First-principles data

Task: estimate the r2SCAN result for N_O in amorphous In-Zn oxide (In:Zn = 1:3) (charge +1, as N bonded to an O, with O bonded to Zn at 1.95 Å, Zn at 2.20 Å, Zn at 2.31 Å, In at 2.35 Å, and N bonded to Zn at 1.92 Å, Zn at 1.99 Å, In at 2.18 Å) (remark: a learned potential made the glass).
Answer: O–N bond distance 1.571 Å, maximum harmonic wavenumber ν̃_max of the defect atoms, host held fixed 699 cm⁻¹, QTAIM charge of that O atom -0.91 e and QTAIM charge of that N atom -0.91 e

Q: What does r2SCAN give for N_O in a-InGaZnO4 (charge +1, as N bonded to an O, with O bonded to Ga at 1.87 Å, Zn at 2.01 Å, and N bonded to Ga at 1.96 Å, In at 2.12 Å, In at 2.31 Å) (remark: a learned potential made the glass)?
A: The O–N bond distance is 1.500 Å, the maximum harmonic wavenumber ν̃_max of the defect atoms, host held fixed is 825 cm⁻¹, the QTAIM charge of that O atom is -0.90 e and the QTAIM charge of that N atom is -0.85 e.

Q: What does r2SCAN give for a-InGaZnO (In:Ga:Zn = 2:1:2) with one O atom replaced by N (charge +1, as N bonded to an O, with O bonded to Zn at 1.98 Å, In at 2.12 Å, and N bonded to Zn at 1.92 Å, Zn at 1.99 Å, In at 2.21 Å) (remark: a learned potential made the glass)?
A: The O–N bond distance is 1.529 Å, the maximum harmonic wavenumber ν̃_max of the defect atoms, host held fixed is 746 cm⁻¹, the QTAIM charge of that O atom is -0.88 e and the QTAIM charge of that N atom is -0.87 e.